Simulation summary

compound	symmetry	case	method	remark	result
thermally activated (plasma-free) ALD of TaSi2 on TaSi2(10-12) with Si termination, half-cycles in the order TaF5, SiH4	-	doses: 10 Pa for 2 s then 100 Pa for 10 s, with 5 s purges	a mean-field microkinetic model on rev-vdW-DF2 (worse than guessing on published processes)	this model missed its lab check; some by-products' volatility is assumed; saturation is unsure, as dense layers rebuild the surface; no growth of TaSi2; that may be false, as this functional puts deposition too far uphill	net Si growth per cycle at 100 °C 0.0068 atoms/nm²; net Ta growth per cycle at 100 °C 0.00 atoms/nm²
MgAl2O4 spinel	Fd-3m	Mo on Mg's site, in the growth that favours it most, with chemical potentials relative to the elements of 0 eV for Mo and -3.05 eV for Mg	r2SCAN with HSE06 band edges	an unsure finite-size correction; not checked against measurements	ΔEf(q = +4) with the Fermi energy at the VBM -7.84 eV; ΔEf(q = +3) with the Fermi energy at the VBM -6.59 eV
diffusion of the Co vacancy along the coincidence interface of B20 CoSi(001) with two sheets of graphene	-	matched at 4:15 surface cells, rotated by 15°, graphene strained by 0.8% and -3%	r2SCAN+rVV10	the same calculation in r2SCAN missed its lab check; an idealized interface; the host has moments that may be an artifact; not relaxed in its magnetic state; the interface was relaxed in a higher electronic state	defect segregation energy, E_seg, from the CoSi bulk to the boundary (negative for attraction) -0.37 eV
amorphous Ta2O5 with 4.7 OH per nm², carrying the product of O-H* + Ru(tmm)(CO)3 → O-Ru(CO)3(tmm·H)*	-	reaction Ru(CO)3(tmm·H)* + H2 → RuH(CO)3(tmm·H)* + H* (with that H on an atom that held the fragment, and then RuC7H8O3 leaves to the gas), 1.27 nm² cell, gas at 10 Pa	transition-state theory on optB88-vdW//r2SCAN+rVV10	not checked against measurements; an upper limit; one patch of a glass that a learned potential made; the slab has a lower form	log10 of the site-normalised net rate (s⁻¹) at 150 °C, parallel reactions not considered -6.2; log10 of the site-normalised net rate (s⁻¹) at 250 °C, parallel reactions not considered -4.3; log10 of the site-normalised net rate (s⁻¹) at 350 °C, parallel reactions not considered -3.0; log10 of the site-normalised net rate (s⁻¹) at 450 °C, parallel reactions not considered -2.0
HF on Ni-terminated delta-Ni2Si(100) (axes b < a < c)	-	-	detailed balance with unit sticking on r2SCAN+rVV10//rev-vdW-DF2	the same calculation in rev-vdW-DF2 missed its lab check on binding energies	desorption rate constant at 200 °C, log10(k/s⁻¹) 10.3; desorption rate constant at 300 °C, log10(k/s⁻¹) 11.0; desorption rate constant at 400 °C, log10(k/s⁻¹) 11.4
amorphous ternary oxide containing gallium and zinc in a mole ratio of 1 to 2	-	O atom (bonded to 1 Ga and 3 Zn; 2.81 Å from the defect) at interstitial H (charge +1; as a hydroxyl; nearest metals Zn at 2.5 Å, Zn at 2.5 Å, Zn at 2.7 Å, Zn at 2.9 Å and Zn at 3.2 Å)	HSE06 on r2SCAN geometries	such values missed their lab check; a learned potential made the glass; includes a lasting rearrangement of the glass	nuclear quadrupole coupling constant C_Q of ¹⁷O 3.64 MHz
gas-phase dissociation GaMe2(OSiH3)⁻ → GaMe2⁻ + SiH3O	-	-	ωB97M-V//ωB97X-D3(BJ)	not checked against measurements	dissociation energy D_0 4.15 eV
grain-boundary N in bcc Mo, S3 (112)[1-10] symmetric tilt boundary	-	areal solute density 1/0.73 nm⁻²	PBEsol	only its sign in r2SCAN was checked against measurements	effect of solute on work of separation, per solute atom, Rice-Wang (positive = cohesion-enhancing, negative = embrittling), ground-state solute site on either fracture surface -0.51 eV
gaseous HOI	-	name: hypoiodous acid	CCSD(T)//ωB97X-D3(BJ)	not checked against measurements	IE_v 9.73 eV; IE_ad 9.69 eV; vertical first electron affinity 0.55 eV; adiabatic electron affinity EA_ad 1.50 eV; E(neutral) − E(anion) at the anion's equilibrium geometry 2.70 eV
gas-phase dissociation Sn(tBu)(NMe2) → Sn(NMe2) + tBu	-	-	ωB97M-V//ωB97X-D3(BJ)	not checked against measurements	0 K bond dissociation energy 1.91 eV
diffusion of the pair of substitutional S and a vacancy on Al sites along the Σ5 (210)[001] symmetric tilt grain boundary in L12 Al3Sc	-	-	RPBE	not checked against measurements	migration energy barrier in the [001] direction 1.21 eV; migration energy barrier in the [1-20] direction 1.32 eV; excess migration barrier over bulk for the easiest direction -0.02 eV; migration barrier in the easiest direction minus the bulk's, plus the segregation energy -2.08 eV
S at the Σ5 (310)[001] symmetric tilt grain boundary of Rh (fcc)	-	areal solute density 1.09 atoms/nm²	RPBE	the same calculation in r2SCAN missed its lab check	energy change on moving the solute from its most stable bulk Rh site to the most stable segregation site (negative if bound) -1.65 eV